DFT results

crystal & system & method & remark & dissociation energy (T = 0 K) [eV] \\
\hline
the gas-phase dissociation C5F10O⁻ → CF3CFC(O)CF3 + CF3⁻ & parent molecule: perfluoro(3-methyl-2-butanone) & ωB97M-V//ωB97X-D3(BJ) & not checked against measurements & 3.11 \\
gas-phase dissociation SiH3(OEt)⁺ → SiH2(OEt)⁺ + H & - & ωB97M-V//ωB97X-D3(BJ) & not checked against measurements & 0.82 \\
the gas-phase dissociation NHEt⁺ (rearranged) → MeCH=NH⁺ + H & parent molecule: ethylaminyl radical & ωB97M-V//ωB97X-D3(BJ) & not checked against measurements & 5.21 \\
the gas-phase dissociation TiCpF⁻ → TiF⁻ + Cp & - & ωB97M-V//ωB97X-D3(BJ) & not checked against measurements; a ground state's spin is unsure & 3.71 \\
gas-phase elimination of atomic fluorine from SbFBr⁺ yielding SbBr⁺ & - & ωB97M-V//ωB97X-D3(BJ) & not checked against measurements & 4.17 \\
gas-phase elimination of atomic hydrogen from WHCl⁺ yielding WCl⁺ & - & ωB97M-V//ωB97X-D3(BJ) & not checked against measurements & 2.77 \\
formation of the Br⁺ fragment ion from gaseous SrBr$_2$⁺ by neutral loss of SrBr & - & ωB97M-V//ωB97X-D3(BJ) & not checked against measurements & 7.28 \\
gas-phase dissociation RuCpH(CO)2⁻ → RuCp(CO)2⁻ + H & - & ωB97M-V//ωB97X-D3(BJ) & not checked against measurements; the ion is at best metastable; a dipole-bound anion wouldn't show in this basis & 1.37 \\